DFT results

Fe6Co (space group R-3m) / DFT-PBEsol / second-order elastic constant C$_{44}$: 90.75 GPa / polycrystalline Poisson's ratio ν (Hill average): 0.292 / speed of sound (longitudinal, polycrystalline): 6.338 km/s / speed of sound (shear waves, polycrystal): 3.433 km/s / elastic Debye temperature θ$_D$: 513.5 K